| Crystal | Symmetry | Case | Theory | Density of states within about 0.4 eV of the Fermi energy [states/eV per atom] |
|---|---|---|---|---|
| Mo5Ge3 | I4/mcm | +0.75% shear strain between [100] and [001] | HISS | 0.470 |